r2SCAN + spin-orbit coupling gives valence-band holes in N₃Sc₂Y (P3̄m1) (remark: The undoped crystal's own electrons and holes change the coefficient by 10 μV/K or more up to 10¹⁹ per cm³ at 600 K and up to 10²⁰ at 900 K, and the second set's often at heavier doping and lower temperature too. Those values, of which some even have their sign reversed, hang on the gap, and on giving electrons and holes the same relaxation time. r2SCAN usually makes a gap too narrow. HSE06 gives these bands a gap of 0.91 eV) a Seebeck coefficient at 300 K (doping 1e+18 per cm³) of 470 μV/K, a Seebeck coefficient at 300 K (doping 1e+19 per cm³) of 284 μV/K, a Seebeck coefficient at 300 K (doping 1e+20 per cm³) of 132 μV/K and a Seebeck coefficient at 300 K (doping 1e+21 per cm³) of 39 μV/K.
HSE06 + spin-orbit coupling gives n-type carriers in CuInSSe (Cc) a Seebeck coefficient at 300 K (doping 1e+18 per cm³) of -226 μV/K, a Seebeck coefficient at 300 K (doping 1e+19 per cm³) of -79 μV/K and a Seebeck coefficient at 300 K (doping 1e+20 per cm³) of -23 μV/K.
HSE06 + spin-orbit coupling predicts that n-type carriers in BaGa₂S₆Si (P1) has a Seebeck coefficient at 300 K (doping 1e+18 per cm³) of -406 μV/K, a Seebeck coefficient at 300 K (doping 1e+19 per cm³) of -216 μV/K, a Seebeck coefficient at 300 K (doping 1e+20 per cm³) of -76 μV/K and a Seebeck coefficient at 300 K (doping 1e+21 per cm³) of -41 μV/K.
r2SCAN + spin-orbit coupling gives n-type carriers in 2H-MoTe₂ (remark: The undoped crystal's own electrons and holes change the coefficient by 10 μV/K or more up to 10¹⁹ per cm³ at 900 K, and the second set's often at heavier doping and lower temperature too. Those values hang on the gap, and on giving electrons and holes the same relaxation time. r2SCAN usually makes a gap too narrow. HSE06 gives these bands a gap of 1.15 eV) a Seebeck coefficient at 300 K (doping 1e+18 per cm³) of -585 μV/K, a Seebeck coefficient at 300 K (doping 1e+19 per cm³) of -388 μV/K, a Seebeck coefficient at 300 K (doping 1e+20 per cm³) of -204 μV/K and a Seebeck coefficient at 300 K (doping 1e+21 per cm³) of -79 μV/K.
r2SCAN + spin-orbit coupling predicts that valence-band holes in ordered In₀.₂₅Ga₀.₇₅Sb (P4̄3m) (remark: The undoped crystal's own electrons and holes change the coefficient by 10 μV/K or more up to 10¹⁹ per cm³ at 300 K, up to 10¹⁹ at 600 K and up to 10¹⁹ at 900 K, and the second set's often at heavier doping and lower temperature too. Those values, of which some even have their sign reversed, hang on the gap, and on giving electrons and holes the same relaxation time. r2SCAN can close a real gap) has a Seebeck coefficient at 300 K (doping 1e+18 per cm³) of 56 μV/K, a Seebeck coefficient at 300 K (doping 1e+19 per cm³) of 189 μV/K and a Seebeck coefficient at 300 K (doping 1e+20 per cm³) of 68 μV/K.
HSE06 + spin-orbit coupling gives n-type carriers in O₅SSn (C2/c) a Seebeck coefficient at 300 K (doping 1e+18 per cm³) of -430 μV/K, a Seebeck coefficient at 300 K (doping 1e+19 per cm³) of -237 μV/K and a Seebeck coefficient at 300 K (doping 1e+20 per cm³) of -82 μV/K.
HSE06 + spin-orbit coupling predicts that n-type carriers in KNaO₇S₂ (P1̄) has a Seebeck coefficient at 300 K (doping 1e+18 per cm³) of -418 μV/K, a Seebeck coefficient at 300 K (doping 1e+19 per cm³) of -226 μV/K and a Seebeck coefficient at 300 K (doping 1e+20 per cm³) of -76 μV/K.
r2SCAN + spin-orbit coupling gives valence-band holes in F₄MgSr (Cmcm) (remark: The holes are so heavy that they may hop rather than move in bands, which the calculation assumes) a Seebeck coefficient at 300 K (doping 1e+18 per cm³) of 807 μV/K, a Seebeck coefficient at 300 K (doping 1e+19 per cm³) of 609 μV/K, a Seebeck coefficient at 300 K (doping 1e+20 per cm³) of 410 μV/K and a Seebeck coefficient at 300 K (doping 1e+21 per cm³) of 211 μV/K.
r2SCAN + spin-orbit coupling predicts that n-type carriers in AlSb₃Sr₃ (Cmce) (remark: The undoped crystal's own electrons and holes change the coefficient by 10 μV/K or more up to 10¹⁹ per cm³ at 900 K, and the second set's often at heavier doping and lower temperature too. Those values hang on the gap, and on giving electrons and holes the same relaxation time. r2SCAN usually makes a gap too narrow. HSE06 gives these bands a gap of 0.83 eV) has a Seebeck coefficient at 300 K (doping 1e+18 per cm³) of -398 μV/K, a Seebeck coefficient at 300 K (doping 1e+19 per cm³) of -208 μV/K, a Seebeck coefficient at 300 K (doping 1e+20 per cm³) of -76 μV/K and a Seebeck coefficient at 300 K (doping 1e+21 per cm³) of -35 μV/K.
HSE06 + spin-orbit coupling gives n-type carriers in AlPt₂SbZr₂ (I4̄2d) a Seebeck coefficient at 300 K (doping 1e+18 per cm³) of -550 μV/K, a Seebeck coefficient at 300 K (doping 1e+19 per cm³) of -357 μV/K, a Seebeck coefficient at 300 K (doping 1e+20 per cm³) of -189 μV/K and a Seebeck coefficient at 300 K (doping 1e+21 per cm³) of -56 μV/K.
HSE06 + spin-orbit coupling predicts that valence-band holes in Na₂O₇P₂Pd (C2/c) (remark: The holes are so heavy that they may hop rather than move in bands, which the calculation assumes) has a Seebeck coefficient at 300 K (doping 1e+18 per cm³) of 761 μV/K, a Seebeck coefficient at 300 K (doping 1e+19 per cm³) of 562 μV/K, a Seebeck coefficient at 300 K (doping 1e+20 per cm³) of 363 μV/K and a Seebeck coefficient at 300 K (doping 1e+21 per cm³) of 158 μV/K.
HSE06 + spin-orbit coupling predicts that valence-band holes in GeNa₂O₄Zn (Pc) (remark: The holes are so heavy that they may hop rather than move in bands, which the calculation assumes) has a Seebeck coefficient at 300 K (doping 1e+18 per cm³) of 770 μV/K, a Seebeck coefficient at 300 K (doping 1e+19 per cm³) of 572 μV/K, a Seebeck coefficient at 300 K (doping 1e+20 per cm³) of 374 μV/K and a Seebeck coefficient at 300 K (doping 1e+21 per cm³) of 187 μV/K.
HSE06 + spin-orbit coupling gives valence-band holes in alpha-Al₄C₄Si a Seebeck coefficient at 300 K (doping 1e+18 per cm³) of 684 μV/K, a Seebeck coefficient at 300 K (doping 1e+19 per cm³) of 485 μV/K, a Seebeck coefficient at 300 K (doping 1e+20 per cm³) of 287 μV/K and a Seebeck coefficient at 300 K (doping 1e+21 per cm³) of 89 μV/K.
HSE06 + spin-orbit coupling gives n-type carriers in tetragonal Na₃PS₄ a Seebeck coefficient at 300 K (doping 1e+18 per cm³) of -426 μV/K, a Seebeck coefficient at 300 K (doping 1e+19 per cm³) of -234 μV/K and a Seebeck coefficient at 300 K (doping 1e+20 per cm³) of -80 μV/K.
HSE06 + spin-orbit coupling gives valence-band holes in P₄Sr₃ (Fdd2) a Seebeck coefficient at 300 K (doping 1e+18 per cm³) of 675 μV/K, a Seebeck coefficient at 300 K (doping 1e+19 per cm³) of 477 μV/K, a Seebeck coefficient at 300 K (doping 1e+20 per cm³) of 283 μV/K and a Seebeck coefficient at 300 K (doping 1e+21 per cm³) of 100 μV/K.
HSE06 + spin-orbit coupling gives valence-band holes in P₂Se₆Zn₂ (R3̄) a Seebeck coefficient at 300 K (doping 1e+18 per cm³) of 596 μV/K, a Seebeck coefficient at 300 K (doping 1e+19 per cm³) of 398 μV/K, a Seebeck coefficient at 300 K (doping 1e+20 per cm³) of 200 μV/K and a Seebeck coefficient at 300 K (doping 1e+21 per cm³) of 45 μV/K.
HSE06 + spin-orbit coupling predicts that holes in ThAs2 (Pnma) has a Seebeck coefficient at 300 K (doping 1e+18 per cm³) of 23 μV/K, a Seebeck coefficient at 300 K (doping 1e+19 per cm³) of 24 μV/K, a Seebeck coefficient at 300 K (doping 1e+20 per cm³) of 33 μV/K and a Seebeck coefficient at 300 K (doping 1e+21 per cm³) of 24 μV/K.
r2SCAN + spin-orbit coupling predicts that n-type carriers in stannite-type CdCu₂SiTe₄ (remark: The undoped crystal's own electrons and holes change the coefficient by 10 μV/K or more up to 10¹⁹ per cm³ at 900 K, and the second set's often at heavier doping and lower temperature too. Those values hang on the gap, and on giving electrons and holes the same relaxation time. r2SCAN usually makes a gap too narrow. HSE06 gives these bands a gap of 1.10 eV) has a Seebeck coefficient at 300 K (doping 1e+18 per cm³) of -386 μV/K, a Seebeck coefficient at 300 K (doping 1e+19 per cm³) of -197 μV/K, a Seebeck coefficient at 300 K (doping 1e+20 per cm³) of -64 μV/K and a Seebeck coefficient at 300 K (doping 1e+21 per cm³) of -18 μV/K.
HSE06 + spin-orbit coupling predicts that electrons in BiSiTe3 (P-31m) has a Seebeck coefficient at 300 K (doping 1e+18 per cm³) of -255 μV/K, a Seebeck coefficient at 300 K (doping 1e+19 per cm³) of -103 μV/K and a Seebeck coefficient at 300 K (doping 1e+20 per cm³) of -41 μV/K.
r2SCAN + spin-orbit coupling gives holes in LiDyO2 (Pnma) (remark: The holes are so heavy that they may hop rather than move in bands, which the calculation assumes) a Seebeck coefficient at 300 K (doping 1e+18 per cm³) of 780 μV/K, a Seebeck coefficient at 300 K (doping 1e+19 per cm³) of 582 μV/K, a Seebeck coefficient at 300 K (doping 1e+20 per cm³) of 385 μV/K and a Seebeck coefficient at 300 K (doping 1e+21 per cm³) of 200 μV/K.
r2SCAN + spin-orbit coupling gives valence-band holes in INaO₃ (Pnma) a Seebeck coefficient at 300 K (doping 1e+18 per cm³) of 663 μV/K, a Seebeck coefficient at 300 K (doping 1e+19 per cm³) of 465 μV/K, a Seebeck coefficient at 300 K (doping 1e+20 per cm³) of 271 μV/K and a Seebeck coefficient at 300 K (doping 1e+21 per cm³) of 102 μV/K.
r2SCAN + spin-orbit coupling predicts that electrons in Zn4B6O13 (I-43m) has a Seebeck coefficient at 300 K (doping 1e+18 per cm³) of -434 μV/K, a Seebeck coefficient at 300 K (doping 1e+19 per cm³) of -241 μV/K, a Seebeck coefficient at 300 K (doping 1e+20 per cm³) of -86 μV/K and a Seebeck coefficient at 300 K (doping 1e+21 per cm³) of -20 μV/K.
r2SCAN + spin-orbit coupling predicts that valence-band holes in O₁₆P₃VZn₆ (P1) (remark: The holes are so heavy that they may hop rather than move in bands, which the calculation assumes) has a Seebeck coefficient at 300 K (doping 1e+18 per cm³) of 713 μV/K, a Seebeck coefficient at 300 K (doping 1e+19 per cm³) of 515 μV/K, a Seebeck coefficient at 300 K (doping 1e+20 per cm³) of 318 μV/K and a Seebeck coefficient at 300 K (doping 1e+21 per cm³) of 130 μV/K.
r2SCAN + spin-orbit coupling predicts that holes in AgSn2(PO4)3 (R-3c) (remark: The holes are so heavy that they may hop rather than move in bands, which the calculation assumes) has a Seebeck coefficient at 300 K (doping 1e+18 per cm³) of 703 μV/K, a Seebeck coefficient at 300 K (doping 1e+19 per cm³) of 505 μV/K, a Seebeck coefficient at 300 K (doping 1e+20 per cm³) of 308 μV/K and a Seebeck coefficient at 300 K (doping 1e+21 per cm³) of 121 μV/K.